Computed values

Compound & Space group & Functional & Elastic constant C44 [GPa] & Poisson's ratio (Hill average) & Longitudinal speed of sound in a polycrystal [km/s] & Transverse speed of sound in a polycrystal [km/s] & Elastic Debye temperature [K] \\
\hline
Pd2LaSrAs2 & P-3m1 & SevenNet-0 (machine-learned potential) & 19.04 & 0.361 & 3.746 & 1.745 & 204.5 \\